First-principles data

At the r2SCAN+rVV10 level, cluster of 5 Al atoms on Ru(0001) (energetically preferred flat adsorption geometry) shows a shortest Al-Al distance within the cluster of 2.73 Å, a shortest distance to a surface Ru atom of 2.49 Å, a net Bader charge on the cluster of 5.44 e, a net Hirshfeld spin moment on the cluster of 0.0 μB and an adhesion energy against the free cluster frozen in this shape (positive if bound) of 14.73 eV.

According to r2SCAN+rVV10, aluminum cluster (n = 4) on a bare MgO(100) substrate (energetically preferred flat adsorption geometry) has a shortest Al-Al distance within the cluster of 2.71 Å, a shortest distance to a surface O atom of 1.99 Å, a net Bader charge on the cluster of 0.39 e, a net Hirshfeld spin moment on the cluster of 0.0 μB and an adhesion energy against the free cluster frozen in this shape (positive if bound) of 4.24 eV.